HgMg₄S₂Te₃ (R3m) by PBEsol → formation energy -0.86 eV/atom
CdHgZnTe₃ (P3m1) by PBEsol → formation energy -0.27 eV/atom